* unsupported 5-cation-layer (111) slab cleaved from ferroelectric o-ZrO2 (Pca21), polar along c, peroxide formed by adding 4 O to each face of the 46 Å² cell: r2SCAN+rVV10 (remark: not checked against measurements) spacing between cation layers 1 and 2 (counted from the polarization's positive face) 3.041 Å, spacing between cation layers 2 and 3 (counted from the polarization's positive face) 2.981 Å, spacing between cation layers 3 and 4 (counted from the polarization's positive face) 3.004 Å, spacing between cation layers 4 and 5 (counted from the polarization's positive face) 3.115 Å
* Ta–O bond cleavage in TaO(OH)2-OTaO(OH)2 (a cluster model of Ta2O5) by H2SO4 in aqueous solution, etchant conc. 1 M, its parts pre-associated, 3 added explicit waters, alternate to the lowest path located, metal takes up the entering group first: LC-ωPBE-D3(BJ)/SMD//B3LYP-D4 (remark: this method missed its lab check; rough, as a constrained structure stands in for a saddle; the metal has fewer neighbors than in many solids, so may react far more easily than its film; the metal may hold too few waters; ωB97M-V's barriers on metals are below measured ones; forms with a further bridge, which can be much lower, were left out) Gibbs energy barrier at 25 °C (largest rise from the reactants or any minimum reached first) 70.5 kJ/mol
* Mo(110)/m-HfO2(010)/Mo(110) (+5.6 O/nm²), O atom (bonded to 4 Hf at 2.12 to 2.24 Å; 4.3 Å into the monoclinic HfO2(010) from the electrode's outer plane) in a stack: r2SCAN ΔSCF (remark: atoms' shifts narrowly missed their lab check; one small model of the interface; the oxide's binding energies are probably too high) core-level O 1s binding energy (from the Fermi level, calibrated to one measured line) 531.15 eV
* TiB2 (space group P6/mmm), Mo on Ti's site: r2SCAN meta-GGA (remark: not checked against measurements; may not be converged with the cell's size) solution energy (against bulk Mo and bulk Ti) 2.02 eV
* amorphous SiO2 with free OH (rearranged, 4.1 HCl adsorbed per nm²), cell area 1.45 nm²: RPBE//r2SCAN+rVV10 (remark: a rebuilt layer, which a real surface needn't reach; one patch of a glass that a learned potential made) shift of the vacuum level from the unmodified surface (against the potential deep in the slab) 0.25 eV
* gas-phase dissociative ionization e⁻ + WF5(OiPr) → WF4(OiPr) + F⁺ + 2 e⁻: ωB97M-V//ωB97X-D3(BJ) (remark: not checked against measurements) thermochemical threshold energy at 0 K 22.29 eV
* an isolated pair of neutral Al and Kr atoms, lowest electronic state found, relative to the separate atoms: scalar-relativistic Hartree-Fock (remark: not checked against measurements) interaction energy (0.5 Å apart) 985.7 eV, interaction energy (0.6 Å apart) 567.0 eV, interaction energy (0.7 Å apart) 336.0 eV, interaction energy (0.8 Å apart) 213.0 eV, interaction energy (0.9 Å apart) 143.1 eV, interaction energy (1 Å apart) 100.0 eV
* GaAs (space group F-43m, no. 216), O_As at the ESF on the (111) plane, q = +1: r2SCAN (VASP) (remark: not checked against measurements; uncertain by about 0.005 eV from the potential step across the fault) segregation energy (on the site nearest the fault plane, negative if bound, from the side of the polar fault on which the guest's energy is lower) 0.021 eV, segregation energy (on the lowest site near the fault, negative if bound, from the side of the polar fault on which the guest's energy is lower) -0.049 eV
* the transition state of the gas-phase ligand exchange SiHCl3 + Al(N(CH3)2)3 → SiCl3N(CH3)2 + AlH(N(CH3)2)2, singlet path: ωB97X-D3(BJ) Si-H distance (breaking bond) 1.48 Å, Si-H Mayer bond order (breaking bond) 0.79, Al-N distance (breaking bond) 1.83 Å, Al-N Mayer bond order (breaking bond) 0.91, Si-N distance (forming bond) 2.62 Å, Si-N Mayer bond order (forming bond) 0.21
* CCC* → C2* + C* on Ru(10-11): rev-vdW-DF2 C-C distance in the transition state (breaking bond) 2.01 Å, magnitude of the transition state's imaginary frequency (rigid slab) 311 cm-1, net Bader charge on the adsorbate in the transition state -1.39 e, zero-point correction to the forward barrier -0.06 eV
* clean Si(001) 2×1, reaction GeH4(g) → GeH3* + H* (dissociative adsorption; GeH3 goes to the Si atom and H to the As atom) at the two atoms of one dimer (bare Si and bare As), surface supercell of 2.36 nm²: r2SCAN+rVV10 (remark: this method missed its lab check on barriers; a lower path may exist) activation barrier (from the adsorbed state) 0.86 eV, transition-state energy (relative to the separated reactants) 0.77 eV, overall barrier (largest rise from any state to a later one) 0.86 eV
* heavily boron-doped SiGe (F-43m, 1.5×10²¹ dopant atoms/cm³ on 6.25% of the germanium sites), ordered-alloy model without spin-orbit coupling, periodic arrangement of neutral dopant atoms, undoped bulk r2SCAN cell dimensions: r2SCAN meta-GGA (remark: the same calculation in HSE06 missed its lab check) calculated change in the band gap on doping (between the host-like band edges) -0.033 eV
* gaseous Mo(PF3)⁻, quartet, anion of: (trifluorophosphine)molybdenum: ωB97M-V//ωB97X-D3(BJ) (remark: a ground state's spin is unsure; spin-contaminated) electronic energy of the sextet relative to the quartet 0.09 eV
* Si(100)-(2×1), with one OH and one H on each dimer, and every OH on the same side of the row, after replacing 1.7 OH per nm² by Cl, reaction OH(surface) + 1/2 Cl2(g) → Cl(surface) + 1/2 O2(g) + 1/2 H2(g), 1.18 nm² cell: HSE06//r2SCAN+rVV10 (remark: r2SCAN+rVV10 missed its lab check on metals) mean reaction energy (from zero up to this coverage) 1.43 eV
* MgCl2(10-14), reaction Mg(THF)* + THF(g) → Mg(THF)2* at a top Mg atom (originally bonded to 5 Cl), 1.56 nm² cell: ωB97M-V//r2SCAN+rVV10 (remark: not checked against measurements; a state may be metastable) reaction energy of the ligand's uptake -0.49 eV
* thorium at the Σ5 (310)[001] symmetric tilt grain boundary in fcc iridium, 1 solute atom per 0.94 nm²: r2SCAN meta-GGA (remark: only its sign was checked against measurements) Rice-Wang change in the work of separation per solute atom (negative if embrittling) (solute at its most stable site on either fracture surface) -1.45 eV, change in the work of separation per area (solute at its most stable site on either fracture surface) -0.25 J/m²
* Ta (space group P42/mnm), Co on Ta's site, the lowest of the inequivalent sites: RPBE on r2SCAN geometries magnetic moment of Co 0.0 μB
* low-density amorphous InGaZnO4 (5.53 g/cm³), O atom (bonded to 1 In, 1 Ga and 2 Zn at 1.84 to 2.15 Å), melt-quench model no. 3, without defects: r2SCAN meta-GGA (remark: such values missed their lab check; a learned potential made the glass; the sign means little, as η is near 1) quadrupole coupling C_Q of ¹⁷O 2.65 MHz, field-gradient asymmetry η 0.90
* CHCHCCH(a) → CHCHCC(a) + H(a) on CoSi2(110)-Co/Si: optB88-vdW//rev-vdW-DF2 (remark: not checked against measurements) reaction energy (each species adsorbed separately) 0.98 eV
* amorphous 4:2:3 indium-gallium-zinc oxide, O atom (bonded to 1 In, 1 Ga and 1 Zn; to 2 In, 1 Ga and 1 Zn without the defect; 2.60 Å from the defect) at an O vacancy (charge +2; the missing O was bonded to 1 In, 1 Ga and 1 Zn; nearest metals Zn at 2.2 Å, In at 2.2 Å, Ga at 2.3 Å, Zn at 3.3 Å and In at 3.4 Å): LAK on r2SCAN geometries (remark: such values missed their lab check; a learned potential made the glass) quadrupole coupling C_Q of ¹⁷O 4.53 MHz
* H-covered Si(001)-2×1, reaction Si3H8(g) + H* → SiH3* + Si2H6(g) (exchange with a surface group; the molecule's Si atom gives one of its own H atoms to the leaving group, and takes the surface's) at a surface Ge atom next to Ge, 2.36 nm² cell: RPBE//r2SCAN+rVV10 (remark: not checked against measurements) adsorption energy before reaction (negative if bound) 0.45 eV, reaction energy (from the separated reactants to the separated products) -0.19 eV, reaction energy (from the separated reactants to the adsorbed products, before desorption) 0.05 eV, desorption energy of the gaseous product -0.23 eV
* scission of the Si-N bond of Si(OH)2F-NHSiH3 (a Si3N4 model cluster) by OH⁻ in aqueous solution, plus 3 explicit H2O, etchant conc. 1 M, proceeding associatively: ωB97M-V/SMD//B3LYP-D4 (remark: this method missed its lab check) electronic energy of the third intermediate relative to the separated reactants (adduct) -82.8 kJ/mol, electronic energy of the fourth transition state relative to the separated reactants (Si-N breaks) -79.1 kJ/mol, electronic energy of the product complex relative to the separated reactants -121.2 kJ/mol
* yttrium–tin neutral-atom pair in isolation, zero of energy at infinitely separated atoms, lowest electronic state obtained: scalar-relativistic LDA (remark: not checked against measurements) interaction energy (2.2 Å apart) -0.723 eV, interaction energy (2.4 Å apart) -2.006 eV, interaction energy (2.6 Å apart) -2.668 eV
* polar orthorhombic HfO2 with both Si substitution (6.25% of cation sites) and uncompensated O-site vacancies (1.56% of O sites), zero stress, one Hf30Si2O63 SQS supercell, coherent switching path through the t-phase: r2SCAN+rVV10 (remark: not checked against measurements; the tetragonal structure is distorted) switching barrier 47.4 meV per formula unit, energy of the reversed state relative to the start, with the dopants left in place 31.7 meV per formula unit, spontaneous polarization (half the charge switched along c) 44.7 μC/cm²